Relaxed structures from a DFT study of Zn on Al's site at the Al core of the 90° Shockley partial in AlAs (F-43m)

They can include metastable forms and reference structures, such as a clean host or a free molecule. Learned potentials proposed many of the starting structures, and made any amorphous part.

The defect in the dipole's cell (Al287As288Zn, net moment 1 μB), relaxed in r2SCAN:
576
Lattice="19.6482 -19.728 0.0167 22.0094 19.728 -0.0284 0 0 16.0645" pbc="T T T"
As 15.685 -13.557 0.013
Al 18.011 -12.736 0.01
As 10.99 -10.274 0.022
As 17.979 -10.27 0.009
Al 20.301 -9.452 0.005
As 20.337 -6.988 0.007
Al 15.712 -6.151 0.002
Al 22.657 -6.159 0.001
Al 29.54 -6.21 0.014
Al 8.613 -6.147 0.017
As 36.281 -3.788 -0.005
As 8.526 -3.687 0.015
As 22.786 -3.696 -0.002
As 29.605 -3.746 0.003
Al 3.831 -2.87 0.01
Al 18.204 -2.868 0.002
As 3.521 -0.414 0.032
Al 1.168 0.42 0.008
Al 7.927 0.457 0.041
As 35.487 2.831 0.016
As 21.192 2.878 -0.005
As 14.421 3.029 0.006
Al 23.525 3.714 -0.011
Al 37.811 3.707 -0.008
Al 9.88 3.81 -0.006
Al 16.706 3.774 0.01
As 30.654 6.11 0.028
As 16.761 6.213 0.01
As 23.635 6.173 -0.003
Al 12.17 7.007 -0.006
Al 19.059 7.015 0.003
Al 25.968 6.984 0
Al 32.993 6.963 0.002
As 12.159 9.439 -0.009
As 26 9.449 -0.002
As 19.07 9.464 0.007
Al 14.463 10.233 0.025
Al 21.373 10.287 -0.002
Al 28.329 10.27 0.007
As 21.33 12.745 -0.003
As 28.3 12.738 -0.008
Al 16.724 13.496 -0.003
Al 23.638 13.567 -0.009
As 23.529 16.027 -0.017
Al 18.89 16.833 -0.016
Al 30.646 3.625 0.075
As 14.432 12.675 0.062
Al 31.926 -3.016 0.198
Al 13.991 0.634 0.281
As 32.484 -0.609 0.698
Al 11.689 0.628 1.452
As 34.768 -0.61 1.767
As 12.27 -3.596 1.885
As 28.823 -0.473 1.909
Al 24.363 0.427 1.928
As 16.991 -16.844 2.02
Al 19.303 -16.017 2.016
As 19.179 -13.559 2.015
As 26.067 -13.514 1.992
Al 14.48 -12.766 2.022
Al 21.489 -12.739 2.01
As 14.475 -10.281 2.017
As 21.452 -10.279 2.01
As 28.337 -10.264 2
Al 16.811 -9.45 2.018
Al 30.653 -9.513 2.011
Al 9.83 -9.414 2.035
Al 23.756 -9.446 2.009
As 30.641 -7.084 2.01
As 16.851 -6.977 2.023
As 23.784 -6.989 2.008
As 9.843 -6.92 2.023
Al 19.19 -6.161 2.016
Al 26.094 -6.181 2.002
Al 12.194 -6.083 1.965
As 5.04 -3.677 2.028
As 19.321 -3.695 2.02
As 26.188 -3.72 1.992
Al 35.149 -3.04 2.019
Al 21.663 -2.859 2.002
Al 28.497 -2.932 1.998
Al 14.708 -2.823 1.997
As 22.006 -0.408 1.984
Al 4.663 0.424 2.046
Al 17.548 0.415 2.041
Al 39.336 0.43 1.978
As 4.236 2.868 1.998
As 10.986 2.948 1.959
As 17.776 2.875 2.016
As 24.693 2.876 1.987
Al 34.203 3.577 2.019
Al 20.078 3.712 2.012
Al 27.065 3.673 1.992
Al 6.486 3.771 1.973
Al 13.252 3.818 1.992
As 27.143 6.144 2.003
As 34.152 6.077 2.003
As 13.305 6.247 2.015
As 20.182 6.171 2.012
Al 8.711 7.03 1.972
Al 15.615 7.003 2.019
Al 22.493 7.002 2.009
Al 29.489 6.954 2.04
As 15.616 9.443 2.03
As 29.515 9.441 2.016
As 22.524 9.463 2.009
Al 17.912 10.266 2.017
Al 24.843 10.286 2.007
As 17.867 12.718 2.02
As 24.814 12.751 2.003
Al 20.159 13.553 2.005
Al 27.135 13.585 2.005
As 20.041 16.011 1.996
Al 22.33 16.85 1.986
As 22.018 19.308 1.966
Al 32.934 -6.303 2.112
Al 7.363 -2.802 2.054
As 15.274 -0.425 2.081
As 31.765 2.78 2.131
As 32.89 -3.872 2.235
As 7.044 -0.346 2.158
Al 31.064 0.405 2.41
As 11.82 -0.403 3.72
Al 11.196 -2.775 3.943
As 38.118 -0.422 3.924
Al 27.698 0.405 3.886
Al 35.731 0.407 3.926
As 20.447 -16.854 4.026
Al 22.744 -16.024 4.024
As 15.679 -13.567 4.026
As 22.63 -13.568 4.02
Al 18.005 -12.743 4.022
Al 24.924 -12.735 4.015
As 10.994 -10.286 4.034
As 17.978 -10.278 4.022
As 24.881 -10.286 4.016
Al 20.3 -9.457 4.019
Al 27.182 -9.486 4.011
Al 13.317 -9.412 4.02
As 20.336 -6.994 4.019
As 27.178 -7.05 4.012
As 13.338 -6.92 4.005
Al 29.495 -6.336 4.017
Al 22.653 -6.162 4.014
Al 15.696 -6.128 4.033
Al 8.684 -6.023 4.032
As 29.482 -3.921 3.989
As 15.799 -3.658 4.048
As 22.774 -3.702 4.008
As 8.716 -3.502 4.032
Al 3.791 -2.878 4.021
Al 18.183 -2.853 4.03
Al 25.094 -2.879 3.997
As 3.442 -0.426 3.99
As 25.387 -0.423 3.971
Al 1.12 0.419 3.994
Al 20.913 0.423 4.03
As 28.212 2.831 4.021
As 14.336 2.868 3.977
As 21.212 2.876 4.015
As 35.457 2.855 4.011
As 7.572 3.021 3.995
Al 16.633 3.697 4.014
Al 23.544 3.708 4.002
Al 37.798 3.696 3.992
Al 9.865 3.806 3.974
As 9.862 6.245 3.968
As 16.727 6.154 4.024
As 23.652 6.173 4.01
Al 32.994 6.949 4.02
Al 12.16 7.029 4.016
Al 19.03 6.983 4.019
Al 25.984 6.994 4.01
As 19.053 9.439 4.022
As 12.151 9.46 4.017
As 26.025 9.467 4.01
Al 14.466 10.218 4.045
Al 21.356 10.272 4.016
Al 28.357 10.309 4.018
As 21.313 12.731 4.014
As 28.362 12.798 4.006
Al 16.716 13.515 4.035
Al 23.62 13.555 4.007
As 23.498 16.013 3.997
Al 18.871 16.852 3.994
As 36.269 -3.759 4.061
As 18.57 -0.409 4.09
Al 14.109 0.396 4.063
Al 30.625 3.623 4.131
As 30.648 6.106 4.069
As 14.445 12.649 4.082
Al 31.698 -3.045 4.232
Al 8.061 0.623 4.242
As 31.173 -0.626 4.702
Al 10.368 0.616 5.386
As 28.881 -0.629 5.758
As 10.991 2.944 5.944
As 16.959 -16.854 6.032
Al 19.277 -16.028 6.032
As 19.165 -13.567 6.034
As 26.062 -13.521 6.035
Al 14.513 -12.729 6.038
Al 21.477 -12.748 6.03
As 14.49 -10.254 6.027
As 21.44 -10.287 6.03
As 28.335 -10.268 6.018
Al 23.745 -9.459 6.023
Al 30.645 -9.495 6.041
Al 9.831 -9.42 6.041
Al 16.824 -9.444 6.031
As 30.633 -7.064 6.046
As 16.863 -6.979 6.029
As 23.765 -7.005 6.024
As 9.842 -6.926 6.034
Al 19.198 -6.162 6.029
Al 26.076 -6.215 6.023
Al 12.185 -6.071 6.03
As 26.143 -3.764 6.012
As 5.006 -3.712 6.018
As 19.33 -3.702 6.028
As 12.245 -3.58 6.036
Al 28.456 -3.047 5.99
Al 21.669 -2.866 6.023
Al 7.315 -2.818 6.013
As 34.788 -0.457 5.972
As 6.742 -0.418 6.027
As 22.018 -0.417 6.036
Al 4.471 0.411 6.032
Al 24.343 0.435 6.004
Al 39.279 0.416 5.955
As 4.22 2.872 6.018
As 17.749 2.867 6.026
As 24.679 2.882 6.018
Al 13.276 3.738 5.988
Al 20.066 3.697 6.019
Al 27.038 3.693 6.013
Al 6.485 3.761 6.024
As 13.296 6.187 6.006
As 20.174 6.159 6.023
As 27.135 6.158 6.024
As 34.2 6.152 6.027
Al 8.71 7.021 5.982
Al 15.599 6.984 6.032
Al 22.488 6.988 6.017
As 22.518 9.449 6.02
As 29.512 9.452 6.032
Al 17.905 10.255 6.03
Al 24.837 10.27 6.017
As 17.865 12.705 6.037
As 24.799 12.731 6.011
Al 20.15 13.558 6.018
Al 27.118 13.56 6.007
As 20.027 16.018 6.007
Al 22.315 16.853 5.999
As 21.986 19.311 5.96
Al 32.935 -6.288 6.098
Al 35.1 -2.916 6.052
Al 14.657 -2.798 6.073
Al 17.375 0.422 6.087
As 31.939 2.839 6.14
Al 34.278 3.683 6.056
Al 29.48 6.971 6.06
As 15.609 9.428 6.051
As 32.887 -3.858 6.169
As 14.989 -0.351 6.211
Al 32.515 0.439 6.423
As 10.201 -0.406 7.678
Al 10.826 -2.787 7.94
As 25.55 -0.421 7.947
Al 27.948 0.404 7.901
Al 9.874 3.793 7.933
As 20.439 -16.857 8.04
Al 22.738 -16.029 8.043
As 15.681 -13.565 8.048
As 22.633 -13.568 8.038
Al 18.005 -12.74 8.046
Al 24.918 -12.705 8.031
As 17.976 -10.274 8.043
As 24.89 -10.259 8.033
Al 20.299 -9.454 8.04
Al 27.199 -9.467 8.03
Al 13.321 -9.429 8.041
As 20.335 -6.99 8.041
As 27.207 -7.02 8.034
As 13.358 -6.948 8.024
Al 15.711 -6.151 8.041
Al 22.654 -6.161 8.036
Al 29.514 -6.238 8.05
Al 8.608 -6.145 8.039
As 29.553 -3.793 8.034
As 36.25 -3.758 8.048
As 8.517 -3.689 8.027
As 15.838 -3.691 8.042
As 22.784 -3.698 8.032
Al 3.8 -2.882 8.031
Al 18.201 -2.871 8.042
Al 25.109 -2.866 8.02
As 3.402 -0.437 8.046
As 38.245 -0.426 7.995
Al 1.079 0.411 8.024
Al 7.903 0.408 7.985
Al 20.878 0.423 8.027
Al 35.902 0.361 8.012
As 28.249 2.848 7.996
As 35.474 2.822 8.048
As 7.634 2.881 7.996
As 21.191 2.873 8.032
As 14.409 3.01 8.021
Al 23.526 3.708 8.025
Al 37.792 3.695 8.028
Al 16.693 3.762 8.034
As 9.855 6.228 7.983
As 16.754 6.202 8.04
As 23.635 6.167 8.03
Al 12.163 7 8.009
Al 19.052 7.008 8.032
Al 25.968 6.978 8.033
Al 32.995 6.955 8.041
As 12.156 9.434 8.019
As 25.999 9.442 8.03
As 19.063 9.458 8.038
Al 21.365 10.282 8.028
Al 28.328 10.264 8.04
As 21.317 12.739 8.025
As 28.297 12.73 8.022
Al 16.706 13.523 8.037
Al 23.623 13.557 8.018
As 23.502 16.015 8.006
Al 18.865 16.844 8.018
As 10.991 -10.279 8.055
As 18.547 -0.425 8.055
Al 30.649 3.617 8.115
As 30.656 6.105 8.064
Al 14.457 10.237 8.057
As 14.423 12.679 8.098
Al 31.845 -3.004 8.205
Al 13.961 0.616 8.298
As 32.248 -0.637 8.572
Al 11.609 0.666 9.356
As 12.231 -3.548 9.919
As 10.992 2.981 9.928
As 19.178 -13.563 10.05
As 26.07 -13.528 10.021
Al 21.487 -12.743 10.046
As 21.45 -10.282 10.045
As 28.342 -10.279 10.034
Al 23.754 -9.45 10.043
Al 30.655 -9.511 10.04
As 30.645 -7.082 10.042
As 23.78 -6.994 10.042
As 9.839 -6.92 10.048
Al 26.089 -6.188 10.038
Al 12.179 -6.052 9.999
As 5.006 -3.709 10.048
As 26.179 -3.728 10.032
Al 21.664 -2.862 10.038
Al 28.486 -2.936 10.035
Al 14.683 -2.83 10.033
As 28.797 -0.478 9.983
As 34.762 -0.517 9.965
As 6.932 -0.426 10.028
As 22.009 -0.412 10.024
Al 4.59 0.397 10.016
Al 24.368 0.422 9.964
Al 39.336 0.42 10.016
As 4.25 2.858 10.022
As 17.756 2.869 10.048
As 24.694 2.872 10.022
Al 20.065 3.704 10.044
Al 27.067 3.668 10.026
Al 6.513 3.753 9.992
Al 13.257 3.832 9.995
As 27.144 6.14 10.036
As 34.154 6.065 10.041
As 20.173 6.163 10.042
As 13.304 6.257 10.036
Al 8.718 7.01 9.998
Al 15.614 7.008 10.046
Al 22.485 6.994 10.039
As 29.516 9.436 10.049
As 22.516 9.454 10.038
Al 17.909 10.27 10.045
Al 24.834 10.275 10.036
As 17.863 12.721 10.045
As 24.797 12.736 10.03
Al 20.154 13.555 10.034
Al 27.117 13.562 10.031
As 20.036 16.01 10.022
Al 22.322 16.847 10.015
As 22.015 19.303 10.018
As 16.983 -16.851 10.054
Al 19.293 -16.023 10.052
Al 14.478 -12.771 10.057
As 14.475 -10.284 10.05
Al 16.811 -9.453 10.053
Al 9.83 -9.416 10.063
As 16.851 -6.981 10.059
Al 32.93 -6.26 10.14
Al 19.19 -6.164 10.051
As 19.323 -3.699 10.057
Al 35.144 -2.919 10.071
Al 7.325 -2.848 10.052
As 15.196 -0.423 10.141
Al 17.495 0.413 10.092
Al 34.214 3.556 10.065
Al 29.492 6.947 10.075
As 15.614 9.447 10.06
As 32.891 -3.827 10.239
As 31.774 2.757 10.164
Al 31.068 0.375 10.409
As 11.55 -0.33 11.764
Al 27.68 0.411 11.936
Al 35.875 0.403 11.936
Al 22.76 -16.035 12.05
Al 24.93 -12.739 12.042
As 24.886 -10.289 12.047
Al 27.189 -9.49 12.041
Al 13.313 -9.409 12.048
As 27.184 -7.053 12.045
As 13.333 -6.913 12.029
Al 29.5 -6.331 12.046
Al 22.654 -6.163 12.048
As 29.493 -3.915 12.024
As 22.777 -3.705 12.045
As 8.679 -3.534 12.045
Al 25.095 -2.881 12.036
Al 11.125 -2.775 11.986
As 3.484 -0.426 12.041
As 25.378 -0.425 12.015
As 38.233 -0.418 12.022
Al 1.152 0.417 12.036
Zn 7.561 0.653 12.043
As 14.304 2.881 12.005
As 21.204 2.874 12.045
As 7.631 3.023 12.022
Al 16.62 3.694 12.045
Al 23.538 3.706 12.032
Al 37.807 3.701 12.031
Al 9.906 3.785 11.952
As 9.874 6.225 12.006
As 23.647 6.17 12.04
Al 32.995 6.947 12.049
Al 12.166 7.036 12.041
Al 19.026 6.979 12.048
Al 25.979 6.991 12.04
As 19.052 9.435 12.049
As 12.154 9.466 12.048
As 26.019 9.463 12.041
Al 21.355 10.27 12.046
Al 28.351 10.301 12.049
As 21.314 12.729 12.041
As 28.35 12.786 12.035
Al 23.62 13.554 12.036
As 23.501 16.013 12.025
Al 18.892 16.854 12.033
As 20.459 -16.857 12.057
As 15.689 -13.563 12.059
As 22.639 -13.576 12.052
Al 18.011 -12.741 12.056
As 10.991 -10.286 12.066
As 17.982 -10.277 12.055
Al 20.302 -9.457 12.053
As 20.339 -6.996 12.053
Al 15.693 -6.129 12.065
Al 8.671 -6.045 12.056
As 36.286 -3.756 12.071
As 15.793 -3.659 12.078
Al 3.796 -2.884 12.051
Al 18.178 -2.857 12.061
As 18.551 -0.412 12.121
Al 13.982 0.422 12.084
Al 20.901 0.422 12.059
As 28.214 2.833 12.058
As 35.483 2.85 12.058
As 30.652 6.093 12.105
As 16.719 6.153 12.053
Al 14.468 10.233 12.072
As 14.446 12.666 12.105
Al 16.722 13.524 12.061
Al 30.635 3.603 12.159
Al 31.713 -3.036 12.251
As 31.205 -0.619 12.773
As 28.895 -0.616 13.793
Al 10.917 0.652 13.862
As 26.16 -3.759 14.049
Al 28.473 -3.032 14.02
Al 7.338 -2.845 14.048
As 34.86 -0.467 13.962
Al 24.332 0.44 14.034
Al 39.375 0.428 14.013
As 4.256 2.865 14.043
As 24.676 2.886 14.048
As 10.997 3.034 14.018
Al 20.06 3.699 14.048
Al 27.034 3.701 14.04
Al 6.515 3.769 14.043
Al 13.323 3.782 14.04
As 13.301 6.217 14.044
Al 8.721 7.017 14.018
Al 22.487 6.99 14.048
Al 24.837 10.273 14.049
As 24.803 12.737 14.043
Al 27.123 13.563 14.039
As 20.052 16.013 14.041
Al 22.341 16.852 14.039
As 22.066 19.313 14.027
As 16.981 -16.848 14.071
Al 19.297 -16.024 14.066
As 19.176 -13.564 14.066
As 26.073 -13.516 14.065
Al 14.516 -12.727 14.065
Al 21.487 -12.746 14.06
As 14.491 -10.253 14.053
As 21.447 -10.285 14.062
As 28.345 -10.27 14.05
Al 23.751 -9.455 14.053
Al 30.653 -9.488 14.074
Al 9.829 -9.42 14.072
Al 16.825 -9.444 14.062
As 30.644 -7.054 14.077
As 16.865 -6.98 14.058
As 23.774 -7.002 14.057
As 9.835 -6.925 14.066
Al 32.947 -6.28 14.128
Al 19.199 -6.164 14.06
Al 26.085 -6.209 14.053
Al 12.181 -6.079 14.055
As 5.018 -3.705 14.053
As 19.331 -3.705 14.057
As 12.235 -3.58 14.052
Al 21.668 -2.866 14.054
Al 35.14 -2.929 14.063
Al 14.65 -2.798 14.1
As 6.932 -0.417 14.084
As 22.013 -0.418 14.06
Al 4.595 0.405 14.057
Al 17.348 0.428 14.104
As 17.738 2.871 14.056
Al 34.296 3.689 14.079
As 20.171 6.161 14.054
As 27.132 6.164 14.055
As 34.201 6.157 14.059
Al 15.61 6.996 14.065
Al 29.479 6.971 14.086
As 15.613 9.438 14.079
As 22.518 9.452 14.052
As 29.51 9.452 14.063
Al 17.914 10.254 14.059
As 17.878 12.701 14.057
Al 20.163 13.555 14.052
As 32.915 -3.843 14.195
As 14.934 -0.338 14.213
As 31.959 2.826 14.185
Al 32.626 0.442 14.463
As 10.217 -0.453 15.882
Al 27.93 0.417 15.914
Al 35.972 0.392 15.94
As 13.363 -6.957 16.044
Al 10.86 -2.859 15.998
Al 25.11 -2.863 16.047
As 25.541 -0.416 15.975
As 38.284 -0.431 16.023
Al 20.881 0.428 16.045
As 7.636 2.911 16.046
As 28.245 2.857 16.023
As 9.861 6.24 16.03
As 20.461 -16.854 16.073
Al 22.758 -16.027 16.065
As 22.644 -13.565 16.067
Al 24.926 -12.694 16.061
As 24.9 -10.247 16.063
Al 13.323 -9.435 16.066
Al 27.21 -9.449 16.057
As 27.229 -6.997 16.063
As 15.841 -3.689 16.062
As 18.555 -0.423 16.056
